First-principles data

With LAK, we obtain for InVTe4 in P2_1/m (moments aligned ferromagnetically) (remark: doubtful: it includes the strain energy of another functional's geometry) an energy of formation of -0.14 eV per atom.
With PBEsol, we obtain for Mg2GeHfO6 in R3 an energy of formation of -2.67 eV per atom.
Calculations on VNbSe4 in P2_1/c with r2SCAN+D3(BJ)-ATM (remark: doubtful: it includes the strain energy of another functional's geometry) yield an energy of formation of -0.81 eV per atom.
With PBE, we obtain for Sr2ZrVO6 in P4/mmm (remark: doubtful: it includes the strain energy of another functional's geometry) an energy of formation of -2.94 eV per atom.
With revPBE, we obtain for ordered Sr0.5Ca0.5TiO3 in Cmcm an energy of formation of -3.18 eV per atom.
In the lab, AgCl (Fm-3m) shows a formation enthalpy of -127.07 kJ/mol (298.15 K). With r2SCAN, we obtain for rock-salt AgCl in Fm-3m an energy of formation of -0.62 eV per atom.
With WC, we obtain for VGa2 in P6_222 (remark: doubtful: it includes the strain energy of another functional's geometry) an energy of formation of -0.04 eV per atom.
Calculations on TiVO4 in Imm2 with PBE yield an energy of formation of -2.66 eV per atom.
With PET-OMAD-S (machine-learned potential), we obtain for Ag3Cu3Sn2 in Pmm2 an energy of formation of 0.03 eV per atom.
Calculations on Pb2TiSnO6 in Amm2 with PBEsol (remark: doubtful: it includes the strain energy of another functional's geometry) yield an energy of formation of -1.89 eV per atom.
Calculations on carbon diselenide in Ima2 with PBEsol yield an energy of formation of 0.78 eV per atom.
Calculations on CuAsTe in Pnma with LDA yield an energy of formation of 0.00 eV per atom.
With MACE-MPA-0 (machine-learned potential), we obtain for ordered Zn3Sb1.5As0.5 in R-3m an energy of formation of 0.12 eV per atom.
Calculations on ordered CoNiGe0.75Si1.25 in Pm with PBE (remark: doubtful: it includes the strain energy of another functional's geometry) yield an energy of formation of -0.38 eV per atom.
Calculations on Cu6SnGa in Pmm2 with PBEsol yield an energy of formation of -0.06 eV per atom.
With LDA, we obtain for ordered HfS1.75Se0.25 in R3m (remark: doubtful: it includes the strain energy of another functional's geometry) an energy of formation of -1.61 eV per atom.
With rVV10, we obtain for GeBi2Sb2Te7 in P3m1 an energy of formation of -0.16 eV per atom.
With PET-OMat-S (machine-learned potential), we obtain for Pb3Zr2S7 in I4/mmm an energy of formation of -0.86 eV per atom.
With PBEsol, we obtain for CaLaAlO4 in I4mm an energy of formation of -3.32 eV per atom.
With optB88-vdW, we obtain for ordered PbS0.5Se0.5 in R-3m an energy of formation of -0.68 eV per atom.
With PBE+U, we obtain for Rb3FeF5 in P4/mbm an energy of formation of -2.78 eV per atom.
With vdW-DF-cx, we obtain for Sb3B5N8 in Pmm2 (remark: doubtful: it includes the strain energy of another functional's geometry) an energy of formation of -0.06 eV per atom.
Calculations on Li2AgF3 in P63/mcm with PET-MAD-S 1.6 (machine-learned potential) yield an energy of formation of -2.43 eV per atom.
Calculations on ilmenite-type ZnSnO3 in R-3 with LDA yield an energy of formation of -1.85 eV per atom.